r2SCAN gives Tl2Pd3Se4 [Fmmm] (remark: doubtful: it includes the strain energy of another functional's geometry) an energy of formation of -0.41 eV/atom.
TPSS gives CsKCa2Bi2 [P4mm] (remark: doubtful: it includes the strain energy of another functional's geometry) an energy of formation of -0.74 eV/atom.
PBEsol predicts that HfNb2Cu [P4/mmm] has an energy of formation of 0.11 eV/atom.
PET-MAD-S 1.6 (machine-learned potential) predicts that BeSnGe2As4 [I-42m] has an energy of formation of 0.03 eV/atom.
r2SCAN+D3(BJ)-ATM predicts that Al7PAs4Sb2 [R3m] has an energy of formation of -0.48 eV/atom.
optB88-vdW gives PdCu2In2 [R-3m] an energy of formation of -0.11 eV/atom.
PBEsol gives Co4IrAl5 [P4/mmm] an energy of formation of -0.69 eV/atom.
r2SCAN gives Sc4CoAu2Ga [R-3m] an energy of formation of -0.63 eV/atom.
SevenNet-l3i5 (machine-learned potential) gives chalcopyrite CuBSe2 [I-42d] an energy of formation of -0.12 eV/atom.
PBEsol predicts that Na2YLaTe4 [P2/m] has an energy of formation of -1.33 eV/atom.
LDA gives Sb3S4 [R-3m] an energy of formation of -0.29 eV/atom.
LDA predicts that BaLi2HfSe4 [I-42m] (remark: doubtful: it includes the strain energy of another functional's geometry) has an energy of formation of -1.54 eV/atom.